DFT-r2SCAN run on Si (I4/mcm) finished: magnetic moment = 0.0 μB per atom